{"formula": "C2/m Hf2Te (100) grown on P2/c ZnWO4 (110)", "xc": "r²SCAN+rVV10", "remark": "this method failed a lab check: work of separation", "work of separation [J/m²]": 1.67}
{"formula": "Pnma NaMgF3 (010) grown on F-43m ZnSe (110)", "xc": "r²SCAN+rVV10", "work of separation [J/m²]": 0.30, "shortest distance across [Å]": 1.96, "interface dipole [eV]": -0.85}
{"formula": "Cc Cu2SiSe3 (010)/F-43m InSb (110) interface", "xc": "r²SCAN+rVV10 with HSE06 band edges", "valence offset (film less substrate) [eV]": -0.46, "conduction offset (film less substrate) [eV]": 0.87}
{"formula": "a-B0.8Ti0.2O1.6/4H-SiC", "xc": "r2SCAN meta-GGA", "remark": "a learned potential made the glass", "insulator density [g/cm³]": 1.938, "insulator's optical permittivity": 2.440}
{"formula": "P6_3/mmc InSe (0001)/I4/mmm Sr2ZnN2 (110) interface", "xc": "r²SCAN+rVV10 with HSE06 band edges", "valence offset (film less substrate) [eV]": -0.90, "conduction offset (film less substrate) [eV]": -1.40}
{"formula": "monolayer BiOI/Ag (110)", "xc": "r²SCAN+rVV10 with HSE06 band edges", "remark": "this method failed a lab check: a barrier's change between two contacts, against spectra", "hole barrier [eV]": 2.694}
{"formula": "a-Al0.6Y0.4O1.5/4H-SiC", "xc": "dielectric-dependent PBE0", "remark": "a learned potential made the glass", "computed insulator gap [eV]": 6.635}
{"formula": "F-43m ErAuSn (110)/I4/mmm Sr2TiO4 (001) interface", "xc": "r²SCAN+rVV10 with HSE06 band edges", "remark": "4f levels left out", "valence offset (film less substrate) [eV]": 3.78, "conduction offset (film less substrate) [eV]": 0.27}
{"formula": "MoOs–a-ZrO2 interface", "xc": "r²SCAN with HSE06 band edges", "remark": "a learned potential made the glass; doubtful", "hole barrier [eV]": 3.747}
{"formula": "Y5Si3/GaAs (001)", "xc": "r²SCAN with HSE06 band edges", "remark": "this method failed its lab check", "electron barrier [eV]": 0.15, "hole barrier [eV]": 1.08}
{"formula": "P4_2/mnm TiO2 (100)/P-4m2 AlInP2 (001) [zincblende (100)] interface", "xc": "r²SCAN+rVV10 with HSE06 band edges", "valence offset (film less substrate) [eV]": -2.25, "conduction offset (film less substrate) [eV]": -1.06}
{"formula": "SrSnO3/PbZr0.25Hf0.75O3 interface, (001) orientation, at the in-plane lattice constant of PbZr0.25Hf0.75O3", "xc": "a dielectric-dependent hybrid + SOC", "remark": "this method failed a lab check: barrier for electrons", "electron barrier from the first layer into the second [eV]": 0.898}
{"formula": "Pnnm PtGe2 (010) grown on Pnma SnS (100)", "xc": "r²SCAN+rVV10", "remark": "this method failed a lab check: work of separation", "work of separation [J/m²]": 0.64}
{"formula": "NbNi on amorphous HfSiO4", "xc": "r2SCAN meta-GGA", "remark": "a learned potential made the glass; this method failed a lab check: effective work function on HfO₂", "effective work function [eV]": 4.459}
{"formula": "Pnma PtSi (100)/Fdd2 Ba3P4 (010) contact", "xc": "r²SCAN+rVV10 with HSE06 band edges", "remark": "this method failed a lab check: a barrier's change between two metals on one substrate", "electron barrier [eV]": 0.79, "hole barrier [eV]": 0.28}
{"formula": "Pbca HfO2 (010)/Fm-3m Na2O (110) interface", "xc": "r²SCAN+rVV10 with HSE06 band edges", "valence offset (film less substrate) [eV]": -0.20, "conduction offset (film less substrate) [eV]": 2.22}